First-principles data

Task: estimate the r²SCAN+rVV10 result for ordered Sn0.5Ge0.5O (Pc).
Answer: median of the energy distribution of optical transitions 5.006 eV

Q: What does DFT-HSE06 give for ordered In0.75Ga0.25N (R-3m)?
A: The lattice parameter a is 3.208 Å, the unit-cell parameter c is 31.53 Å, the calculated density is 8.335 g/cc, the mean nearest-neighbour distance is 2.255 Å, the smallest first-neighbour distance of nitrogen is 2.186 Å and the maximum distance from N to its first-shell neighbors is 2.310 Å.

Q: What does DFT-r2SCAN give for Ca2Ge3O8 (C2/m)?
A: The computed energy band gap is 3.80 eV.

Task: estimate the DFT-PBEsol result for La2Cr2CSi2 (I4/mmm) (at 2 GPa).
Answer: volume per atom 17.2 A^3/atom

Task: estimate the optB88-vdW result for Sn2Te3 (R-3m).
Answer: near-Fermi-level density of states (DOS, window half-width ≈ 0.2 eV) 0.499 states/eV per atom

Q: What does DFT-PBEsol give for SrSiVBiO8 (P3)?
A: The volume per atom is 13.2 A^3/atom.

Task: estimate the rev-vdW-DF2 result for Te2As2Se (R-3m).
Answer: computed energy band gap 0.29 eV
Experiment gives Te2As2Se (amorphous) an optical gap of 0.83 eV (298 K, photon energy where absorption coefficient is about 8 cm-1, optical transmission).

Q: What does DFT (LDA) give for In3Al3PSb5 (Pmm2) (on the lattice of In3Ga3PSb5)?
A: The near-Fermi-level density of states (DOS, window half-width ≈ 0.4 eV) is 0.396 states/eV per atom.